Simulation summary

| Crystal | Case | Method | Remark | q<sub>Bader</sub>(molecule) [e] | Length of the molecule's longest bond [Å] | Largest atomic displacement u<sub>max</sub> (glass atoms only) [Å] | Energy cost of deforming the glass [eV] |
|---|---|---|---|---|---|---|---|
| amorphous La2Si2O7 | one H2O molecule, at one cell's lowest site, centred 1.77 Å from the nearest atom of the undisturbed glass, closest contact H to O 1.46 Å, at rest | r2SCAN+rVV10 | a learned potential made the glass; bonds of the glass change; for the intact gas, which may also react with the glass; the energy may include a settling of the glass; a lower site may be missing | -0.05 | 1.031 | 1.05 | 0.75 |